DFT results

B11 TiAu (space group P4/nmm) | DFT (PBEsol) | θD from the mean sound velocity: 314.0 K
SnSc4Se7 (space group P-3m1) | DFT-LDA | formation enthalpy: -1.45 eV per atom
In2Bi2S3O3 (space group No. 1) | r2SCAN meta-GGA | formation enthalpy: -0.94 eV per atom
Mg3SSe2 (space group Immm), at 5 GPa | r2SCAN meta-GGA (remark: without LO-TO splitting) | top zone-centre optical mode: 291 1/cm
CuIn4 (space group Pm-3m) | r2SCAN meta-GGA | formation enthalpy: 0.13 eV per atom
RbCrF6 (space group R-3), -3.6% biaxial strain in the (0001) plane | MACE-MPA-0 (machine-learned potential) (remark: without LO-TO splitting) | top zone-centre optical mode: 574 1/cm
Al2MnS2Se2 (space group No. 1) | HSE06 hybrid DFT | maximum local spin moment: 4.501 μ_B
AgPdHf2 (space group No. 225) | vdW-DF2 | average DOS within approximately ±0.2 eV of the Fermi level: 1.241 states/eV per atom | average electron speed at the Fermi level: 3.362 10⁵ m/s
AgCu3Ba2O4 (space group No. 12) | r2SCAN meta-GGA | volume: 17.0 Å3/atom
BaLaZn2Si2 (space group C2/m) | SOGGA | volume: 23.5 Å3/atom
In3B2AsSb4 (space group No. 160) | PET-MAD-S 1.6 (machine-learned potential) | bulk modulus B: 54 GPa
Ta3WCo2 (space group Fmm2), -0.75% biaxial strain in the (001) plane | r2SCAN meta-GGA (remark: without LO-TO splitting) | top zone-centre optical mode: 361 1/cm